First-principles data

r2SCAN meta-GGA gives CdTe (cadmium telluride) (under uniaxial strain of -3% in the [001] direction) a calculated band-gap energy of 1.1 eV. Experimentally, unstrained CdTe (F-43m) has a band gap of 1.5 eV (bulk).
r2SCAN meta-GGA gives LuNi$_2$ Laves phase an electron-phonon coupling strength λ of 0.216 and an average distance an electron travels between collisions at 300 K of 7.311 nm.